Simulation summary

crystal & symmetry & system & functional & remark & result \\
\hline
Be4Te3Se & P-4m2 & electrons & HSE06 + SOC & - & S at carrier concentration 1e+18 cm⁻³ and T = 300 K -404 μV/K; S at carrier concentration 1e+19 cm⁻³ and T = 300 K -218 μV/K; S at carrier concentration 1e+20 cm⁻³ and T = 300 K -96 μV/K; S at carrier concentration 1e+21 cm⁻³ and T = 300 K -28 μV/K \\
orthorhombic AgAlSSe & I212121, orthorhombic & - & r²SCAN & signs depend on the cell's orientation & SHG coefficient d14 -6.69 pm/V \\